Calculated properties

SrCu6As4 [I4/mmm] was studied in DFT-r2SCAN, where its interband ε_2 at 3 eV equals 10 and its interband ε_2 at 5 eV equals 8.8.
Within DFT-r2SCAN, Ba21Al40 [P31m] is found to have a computed bandgap of 0.0 eV.